DFT results

* Zr5AgSn3 (P6_3/mcm): r2SCAN highest phonon frequency 237 cm-1, mean phonon frequency 136 cm-1, Debye temperature of the mean phonon frequency 261 K, widest phonon gap 0 cm-1, zero point energy 25.3 meV/atom, isochoric specific heat at 298 K 0.234 J/(g K)
* high-temperature monoclinic BiPO4: HSE06 electronic permittivity 3.65, refractive index 1.91, birefringence 0.119, reflectance below the gap 0.098, electronic polarisability 9.12 Å³ per formula unit
* low-temperature tetragonal Pr2NiO4: r²SCAN+U and HSE06 strongest infrared line 264 cm-1, strongest infrared line's intensity 1193 km/mol, total infrared intensity 5432 km/mol, highest polar longitudinal frequency 690 cm-1
* CdGa2SnAs4 (I-42m): r²SCAN+rVV10 mean phonon frequency 161 cm-1, Debye temperature of the mean phonon frequency 308 K, widest phonon gap 0 cm-1, zero point energy 29.9 meV/atom, isochoric specific heat at 298 K 0.280 J/(g K)